Simulation summary

Calculations on gaseous MoCl5(hmds) (name: (bis(trimethylsilyl)amido)pentachloromolybdenum) with ωB97X-D3(BJ) yield a zero-point vibrational energy of 6.553 eV.
Calculations on gaseous YH(NEtMe)2⁺ (doublet, rearranged, cation of: bis(ethylmethylamido)hydridoyttrium) with ωB97X-D3(BJ) yield a zero-point vibrational energy of 6.090 eV.
Calculations on gaseous Hf(NiPr2)(OMe)3⁺ (doublet, cation of: (diisopropylamido)trimethoxohafnium) with ωB97X-D3(BJ) yield a zero-point vibrational energy of 8.741 eV.
Calculations on gaseous Pt(OH)(dmap)⁻ (doublet, anion of: (1-dimethylamino-2-propoxo)(hydroxo)platinum) with ωB97X-D3(BJ) yield a zero-point vibrational energy of 5.022 eV.
With ωB97X-D3(BJ), we obtain for gaseous Ti(NMe2)3(O2CH) (name: tris(dimethylamido)(formato)titanium) a zero-point vibrational energy of 7.386 eV.
With ωB97X-D3(BJ), we obtain for gaseous Ni(CO)3(PMe3)⁻ (doublet, in loosely held pieces, anion of: tricarbonyl(trimethylphosphine)nickel) (remark: the ion is at best metastable) a zero-point vibrational energy of 3.733 eV.
Calculations on gaseous MgCp(SiH3)⁺ (doublet, cation of: (cyclopentadienyl)(silyl)magnesium) with ωB97X-D3(BJ) yield a zero-point vibrational energy of 2.937 eV.
Calculations on gaseous Sc(OH)(OEt)2 (name: diethoxo(hydroxo)scandium) with ωB97X-D3(BJ) yield a zero-point vibrational energy of 4.166 eV.
Calculations on gaseous Sc(NMe2)3⁺ (doublet, cation of: tris(dimethylamido)scandium) with ωB97X-D3(BJ) yield a zero-point vibrational energy of 6.636 eV.
With ωB97X-D3(BJ), we obtain for gaseous IrCp(CO)(thf)⁻ (doublet, in loosely held pieces, anion of: carbonyl(cyclopentadienyl)(tetrahydrofuran)iridium) a zero-point vibrational energy of 5.710 eV.
Calculations on gaseous AsMe2(NHtBu) (name: (tert-butylamino)dimethylarsine) with ωB97X-D3(BJ) yield a zero-point vibrational energy of 5.818 eV.
With ωB97X-D3(BJ), we obtain for gaseous La(iPr-fmd)3 (name: tris(N,N'-diisopropylformamidinato)lanthanum) a zero-point vibrational energy of 17.693 eV.